| crystal | space group | case | functional | result |
|---|---|---|---|---|
| trigonal Ca3Mg4Y2 | P-3m1 | - | PET-OMAD-S (machine-learned potential) | c44 14.00 GPa; Poisson's ratio (Hill) 0.279; polycrystalline longitudinal sound velocity 4.485 km s⁻¹; transverse elastic wave velocity in the polycrystal 2.485 km s⁻¹; θD^el 267.1 K |
| tetragonal MgIn2Ga2(1 0 0) | P4/mbm | 7.2 Å film | r2SCAN | surface energy γ 0.59 J/m² |
| YTiPd6 | Pmm2 | - | HSE06 | volume per atom 16.1 Å3/atom |
| orthorhombic IrGe(1 1 0) | Pnma | 6.0 Å film | HSE03 | work function Φ 4.72 eV |
| MoRu2Ni2 | I4mm | (110) surface, 3.7 Å film | HISS | theoretical energy gap 0.00 eV |
| tetragonal FeSn4(1 0 1) | P4/mcc | 4.2 Å film | PBEsol | mean nearest-neighbour distance 2.487 Å; film thickness (nucleus to nucleus) 3.835 Å; shortest interatomic contact 2.298 Å |
| tetragonal MgCoB | P4/nmm | - | r2SCAN | density of electronic states g(E) within roughly 0.2 eV on either side of the Fermi level 0.210 states/eV per atom |
| monoclinic HfTe2Cl2(0 0 1) | C2/m | 12.9 Å film | WC | valence band maximum below the vacuum level 5.05 eV |
| triclinic IrTe2 | P-1 | substitutional As on the Te site (site 3 of 5), 1 in 30 | LDA | density of electronic states g(E) within roughly 0.4 eV on either side of the Fermi level 0.457 states/eV per atom |
| cubic NiSeS | P213 | substitutional Pd on the Ni site, 1 in 8 | r2SCAN | density of electronic states g(E) within roughly 0.4 eV on either side of the Fermi level 0.679 states/eV per atom |
| triclinic In4AlAsSb4 | P1 | substitutional Cd on the In site (site 2 of 4), 1 in 12 | PET-OMAD-S (machine-learned potential) | substitution energy E_sub 0.45 eV |
| monoclinic Si3Ge2Sn | Pm | neutral Ge-site vacancy (next to 1 Si and 3 Sn), 24-atom cell, from the pure elements | PBEsol | E_form 1.18 eV |